{"compound": "monoclinic OsTl₂K₂O₆", "space_group": "C2/m", "method": "r2SCAN shifted to the HSE06 gap", "real refractive index (589 nm)": 2.17}
{"compound": "Sr3AuGe3", "space_group": "C2/m", "method": "r²SCAN", "electric field gradient Vzz at Au [×10²¹ V/m²]": 42.8, "gold electric field gradient (EFG) asymmetry parameter": 0.07, "absolute value of eQV_zz/h at the gold nucleus [MHz]": 566, "highest Au NQR frequency [MHz]": 283}
{"compound": "R3̄m Bi₂Te₂S(0001)/Pca2₁ HfO₂(100)", "method": "r2SCAN+rVV10 with HSE06 band edges", "remark": "this method missed its lab check", "electron barrier from HfO₂ into Bi₂Te₂S [eV]": -2.83}
{"compound": "C14H28N2O12Zn", "space_group": "P-1", "system": "holes", "method": "r2SCAN + SOC", "remark": "The holes are so heavy that they may hop rather than move in bands, which the calculation assumes", "maximum PF/τ at 600 K [×10¹⁰ W/(m K² s)]": 5.7, "maximum PF/τ at 900 K [×10¹⁰ W/(m K² s)]": 4.7}
{"compound": "triclinic Zr₃HfO₈", "space_group": "P1", "system": "Mn at the Hf position", "method": "r2SCAN with HSE06 band edges", "(3+/2+) charge transition level above the VBM [eV]": 0.16, "(3+/2+) charge transition level below the CBM [eV]": 5.38, "(2+/1+) charge transition level above the VBM [eV]": 0.34, "(2+/1+) charge transition level below the CBM [eV]": 5.20, "(1+/0) charge transition level above the VBM [eV]": 0.91, "donor ionization energy (1+/0) [eV]": 4.63}
{"compound": "rhombohedral AlLaO₃", "system": "pair made of the H interstitial and Ca at the La position", "method": "r²SCAN", "binding energy of the complex for Ca(La)¹⁻ + Hᵢ¹⁺ ⇌ (Ca(La)–Hᵢ)⁰ (isolated defects minus complex) [eV]": 0.48, "binding energy of the complex for Ca(La)¹⁻ + Hᵢ¹⁻ ⇌ (Ca(La)–Hᵢ)²⁻ (isolated defects minus complex) [eV]": -0.10}
{"compound": "triclinic TiHfO₄", "space_group": "P1̄", "system": "Nb at the Hf position, optimal growth conditions for forming the defect", "method": "r2SCAN with HSE06 band edges", "defect formation energy at the valence band maximum (q = +1) [eV]": -3.36, "defect formation energy at the valence band maximum (q = 0) [eV]": 0.58, "defect formation energy at the valence band maximum (q = -1) [eV]": 4.80}
{"compound": "xenotime YPO₄", "space_group": "I4₁/amd", "system": "Hf at the Y position, optimal growth conditions for forming the defect", "method": "r2SCAN with HSE06 band edges", "formation energy with the Fermi level at midgap [eV]": 0.44}
{"compound": "cubic Al₂Pt₆Ca₃", "space_group": "Im3̄m", "method": "r²SCAN", "electric field gradient Vzz at Al [×10²¹ V/m²]": 4.53, "aluminum electric field gradient (EFG) asymmetry parameter": 0.00, "absolute value of eQV_zz/h at the aluminum nucleus [MHz]": 16.1, "highest Al NQR frequency [MHz]": 4.82}
{"compound": "Cu3AuIn", "space_group": "Imma", "system": "197Au Mössbauer spectrum", "method": "r²SCAN", "Au Mössbauer ΔEQ [mm/s]": -0.86, "electric field gradient Vzz at Au [×10²¹ V/m²]": -7.82, "gold electric field gradient (EFG) asymmetry parameter": 0.43}
{"compound": "tetragonal Al₈IrSc₂", "space_group": "P4/mmm", "method": "r²SCAN", "absolute value of eQV_zz/h at the iridium nucleus [MHz]": 124, "highest Ir NQR frequency [MHz]": 62.2}
{"compound": "rhombohedral MnZn₄Se₅", "space_group": "R3m", "method": "r²SCAN", "one-dimensional rms displacement of Zn atoms at 298 K [Å]": 0.116, "one-dimensional rms displacement of Mn atoms at 298 K [Å]": 0.125, "one-dimensional rms displacement of Se atoms at 298 K [Å]": 0.104}
{"compound": "orthorhombic MgSrF₄", "space_group": "Cmc2₁", "system": "Sc at the Mg position, optimal growth conditions for forming the defect", "method": "r2SCAN with HSE06 band edges", "defect formation energy at the valence band maximum (q = 0) [eV]": 1.15}
{"compound": "rhombohedral CoV₃Ta₂", "space_group": "R3̄m", "method": "r2SCAN + SOC", "orbital magnetic moment of tantalum with spins along the a axis [Bohr magnetons]": -0.014, "orbital magnetic moment of cobalt with spins along the a axis [Bohr magnetons]": 0.038}
{"compound": "orthorhombic PtCo₃", "space_group": "Pmmm", "method": "r2SCAN + SOC", "orbital magnetic moment of platinum with spins along the b axis [Bohr magnetons]": 0.085, "orbital moment per Pt atom (M ∥ c) [Bohr magnetons]": 0.095}
{"compound": "trigonal PtMnI₆", "space_group": "P3̄1m", "method": "r2SCAN + SOC", "orbital moment per Mn atom (M ∥ c) [Bohr magnetons]": 0.037, "Mn orbital moment for magnetization along [1 1̄ 0] [Bohr magnetons]": 0.026}